Crystal	System	Method	Remark	Result
α-cristobalite SiO2(101) with 4.9 single silanols per nm²	Si atom (in C8H11O2Si; bonded to 2 O and C, and to O of the surface) of the adsorbed product of the step O-H* + SiPh(OMe)3 → O-SiPh(OMe)2* + MeOH, coverage 0.61 per nm²	r²SCAN+rVV10	the product may have lower forms	silicon–oxygen bond length 1.64 Å; silicon–carbon bond length 1.84 Å; distance from adsorbate Si to the bonded surface O atom 1.61 Å; vertical distance above the highest heavy atom of the adsorbate-free surface 1.2 Å
OH- and H-passivated Si(100)-2×1 (one of each per dimer, OH lining one side of the row and H the other)	surface Si atom (bonded to O and 2 Si, and to O of the adsorbate; 1.5 Å below the adsorbate-free surface's top heavy atom) beside reacted CF3COOH (inserted into a surface Si-Si bond), adsorbate coverage of 0.85 per nm²	r²SCAN+rVV10	other products may be lower	silicon–oxygen bond length 1.65 Å; smallest bonded Si–Si distance 2.32 Å; longest Si–Si bond 2.37 Å; Si–O(ads) bond length 1.67 Å
gaseous ethoxytrimethylsilane (SiMe3(OEt))	Si atom (bonded to O and 3 C), one molecule in free space	r²SCAN+rVV10	-	silicon–oxygen bond length 1.65 Å; d_min(Si–C) 1.86 Å; maximum Si–C bond length 1.87 Å
4H-SiC(0001):OH (all top Si atoms singly terminated)	surface Si atom (bonded to O and 3 C; 1.6 Å below the surface's top heavy atom; one of 12 alike)	r²SCAN+rVV10	an idealized termination	silicon–oxygen bond length 1.65 Å; d_min(Si–C) 1.87 Å; maximum Si–C bond length 1.88 Å
bare Ru(0001)	Si atom (bonded to O and 3 C) of intact adsorbed SiMe3(OH), coverage 0.99 per nm²	r²SCAN+rVV10	-	silicon–oxygen bond length 1.70 Å; d_min(Si–C) 1.85 Å; maximum Si–C bond length 1.86 Å; vertical distance above the highest heavy atom of the adsorbate-free surface 3.6 Å